Q: What does BEEF-vdW on rev-vdW-DF2 geometries give for an ordered monolayer of C6H6O (R-OH → RO* + ½ H2, R = phenyl) on bare Ir(111) (remark: not checked against measurements; a thicker slab probably binds a little more strongly; a small difference, which magnifies errors; at one density or more, a ring has leant over, and binds through its carbons)?
A: The reaction energy per added molecule (on going from 3.93 to 4.49 per nm², negative if favourable) is 2.6 eV.

Task: estimate the optB88-vdW on rev-vdW-DF2 geometries result for an ordered monolayer of the phosphonic acid C6H7O3P (R-PO(OH)2 → RPO3* + H2, R = phenyl) on bare NiAl(110) (remark: not checked against measurements; a small difference, which magnifies errors; at one density or more, the molecules pull a cation off the surface, and may etch it).
Answer: reaction energy per added molecule (on going from 3.46 to 4.33 per nm², negative if favourable) -0.4 eV

Q: What does rev-vdW-DF2 give for an ordered monolayer of the carboxylic acid C11H5F17O2 (R-COOH → RCOO* + ½ H2, R = 1H,1H,2H,2H-perfluorodecyl) on pristine Ni(111) (remark: not checked against measurements; a small difference, which magnifies errors)?
A: The reaction energy per added molecule (on going from 2.40 to 2.75 per nm², negative if favourable) is -1.0 eV and the reaction energy per added molecule (on going from 2.75 to 3.21 per nm², negative if favourable) is -2.0 eV.

Q: What does BEEF-vdW on rev-vdW-DF2 geometries give for an ordered monolayer of the sulfonic acid C10H5F17O3S (R-SO3H → RSO3* + ½ H2, R = 1H,1H,2H,2H-perfluorodecyl) on pristine Pt(111) (remark: not checked against measurements; a small difference, which magnifies errors; at one density or more, includes a rearrangement of the surface)?
A: The reaction energy per added molecule (on going from 3.00 to 3.75 per nm², negative if favourable) is -0.8 eV.

Task: estimate the r²SCAN+rVV10 on rev-vdW-DF2 geometries result for an ordered monolayer of the carboxylic acid C13H10O2 (R-COOH → RCOO* + ½ H2, R = biphenyl-4-yl) on clean (110) facet of RuAl (remark: not checked against measurements; r2SCAN+rVV10's magnetism here may be an artefact; a small difference, which magnifies errors).
Answer: reaction energy per added molecule (on going from 3.19 to 3.99 per nm², negative if favourable) -2.6 eV

Q: What does rev-vdW-DF2 give for an ordered monolayer of the phosphonic acid C11H26NO3P (R-PO(OH)2 → RPO3H* + H*, R = 11-aminoundecyl, H* on a surface anion) on pristine (110) surface of rutile TiO2 (remark: not checked against measurements; sensitive to the slab's thickness; a small difference, which magnifies errors; at one density or more, not every molecule is bonded to the surface; at one density or more, protons moved, so the layer isn't quite the equation's product)?
A: The reaction energy per added molecule (on going from 3.49 to 5.23 per nm², negative if favourable) is -1.8 eV.

Q: What does BEEF-vdW on rev-vdW-DF2 geometries give for an ordered monolayer of the phosphonic acid C18H39O3P (R-PO(OH)2 → RPO3H* + ½ H2, R = octadecyl) on pristine Nb(110) (remark: not checked against measurements; a small difference, which magnifies errors)?
A: The reaction energy per added molecule (on going from 3.72 to 4.34 per nm², negative if favourable) is -2.6 eV and the reaction energy per added molecule (on going from 4.34 to 5.21 per nm², negative if favourable) is -2.9 eV.